Computed values

With CHGNet 0.3.0+D3(BJ) (machine-learned potential), we obtain for GePBr (P63mc) (pressure: 3 GPa) a lowest zone-centre optic mode frequency (negative when imaginary) of 16.97 cm-1.